Calculations on WAs2Te2 [R3m] with HSE yield a p-type Fermi surface complexity factor calculated with the HSE06 hybrid functional of 4.0, a HSE06 hole effective mass along the lightest direction of 0.38 m_0, a mh* in the heaviest direction (HSE06) of 1.84 m_0, a smallest HSE06 direct gap between the top two valence bands near the band edge of 0.86 eV, an assured valence-band Fermi surface complexity factor Nv*K* from HSE06 of 1.1 and an assured hole density-of-states effective mass (HSE06) of 0.86 m_0.

Calculations on In2Cu2O5 [Pna21] with r2SCAN+U yield a calculated Eg (direct) of 1.58 eV.

With r²SCAN, we obtain for the (1 1 0) surface of Rh2Ru2SrB4 [P-4] a surface energy γ of 1.77 J/m^2.

With r2SCAN+rVV10, from the optical spectrum, we obtain for Au2MgK2 [Immm] an intraband plasma energy ħω_p of 5.13 eV.

With GGA-PBEsol, we obtain for Sn4Au3PtY4 [P-43m] an elastic shear modulus of 41 GPa and an elastic modulus (E) of 108 GPa.

With GGA-PBEsol, we obtain for VTi3N3 [Cm] a bulk modulus of 238 GPa.

Calculations on La2HPO2 [Cmcm] with the RPA on the rivals' mixture (on r2SCAN's orbitals) yield a RPA energy relative to competing phases of -7 meV/atom.

With r2SCAN+U, we obtain for the (0 1 1) surface of columbite-type nickel niobate (remark: perhaps lowered by a distortion) a surface energy γ of 1.09 J/m^2.

With r2SCAN+rVV10, we obtain for orthorhombic GeS [Pnma] an elastic shear modulus of 33 GPa and an elastic modulus (E) of 77 GPa.

Calculations on the (11-23) surface of Ga4CdSb4Se [R3m] with r2SCAN+rVV10 yield a surface energy γ of 0.76 J/m^2.

With HSEsol, we obtain for AuHgMgLuS4 [P2/m] a calculated Eg (direct) of 2.67 eV, a calculated E_gap with SO coupling of 2.21 eV, a theoretical density of 6.25 g cm⁻³ and an energy relative to competing phases of 53 meV/atom.

With Boltzmann equation in r2SCAN+U, we obtain for Ca2AgNi2V2O12As [Ibca] (remark: without scattering by spins) a ratio of maximum to minimum directional lattice thermal conductivity at 300 K from the Boltzmann transport equation with r2SCAN+U of 1.13, a lowest directional κL at 300 K (r2SCAN+U, phonon BTE) of 2.28 W m-1 K-1 and a r2SCAN+U BTE lattice thermal conductivity κ_lat at 300 K, averaged over x, y and z of 2.46 W m-1 K-1.